| Formula | Case | Functional | Remark | Total ionization cross section at an incident electron energy of 50 eV [Å²] | Total ionization cross section at an incident electron energy of 70 eV [Å²] | Total ionization cross section at an incident electron energy of 100 eV [Å²] | Total ionization cross section at an incident electron energy of 200 eV [Å²] | Total ionization cross section at an incident electron energy of 500 eV [Å²] | Total ionization cross section at an incident electron energy of 1000 eV [Å²] |
|---|---|---|---|---|---|---|---|---|---|
| gaseous V(OH) | name: hydroxovanadium | binary-encounter-Bethe (BEB) theory on Hartree-Fock orbitals with an ωB97M-V threshold | not checked against measurements; Hartree-Fock's electronic state may differ from DFT's | 5.69 | 5.91 | 5.78 | 4.78 | 2.96 | 1.84 |
| gaseous ZrEt | name: ethylzirconium | binary-encounter-Bethe (BEB) theory on Hartree-Fock orbitals with an ωB97M-V threshold | not checked against measurements; Hartree-Fock's electronic state may differ from DFT's; a ground state's spin is unsure | 12.1 | 12.1 | 11.3 | 8.51 | 4.83 | 2.90 |